Computed values

F-43m AlAs with [O_As] = 1.4×10²¹ cm⁻³ (6.25% of As sites), ordered neutral dopants, r2SCAN lattice parameters of the pristine host, site symmetry 3m, spin-orbit coupling neglected / LAK on r²SCAN geometries (remark: not checked against measurements) / magnetic moment per dopant: 1 μB / magnetic moment on O: 0.07 μB / magnetic moment on O's neighbors: 0.19 μB
HfS2 (P-3m1) with P on 2.08% of the S sites (6.2×10²⁰ cm⁻³), bulk layered structure, periodically repeated neutral impurities, r2SCAN+rVV10 lattice of the pure host, spin-orbit coupling not included / TASK on r²SCAN+rVV10 geometries (remark: not checked against measurements) / magnetic moment per dopant: 1 μB / magnetic moment on P: 0.35 μB / magnetic moment on P's neighbors: 0.01 μB
Mn-doped 3C-SiC (F-43m) with 3.12% of the C sites substituted (1.5×10²¹ cm⁻³), supercell with periodic neutral dopants, lattice constants from r2SCAN for the undoped host, m site, no spin-orbit / r²SCAN (remark: not checked against measurements; another form is close in energy, and other methods may prefer it) / magnetic moment per dopant: 1 μB / magnetic moment on Mn: 1.18 μB / magnetic moment on Mn's neighbors: -0.11 μB
F-43m GaP with [C_Ga] = 1.5×10²¹ cm⁻³ (6.25% of Ga sites), non-SOC calculation, ordered array of neutral impurities, host at its undoped r2SCAN lattice constants / HSE06 on r²SCAN geometries (remark: not checked against measurements) / magnetic moment per dopant: 0.50 μB / magnetic moment on C: 0.06 μB / magnetic moment on C's neighbors: 0.09 μB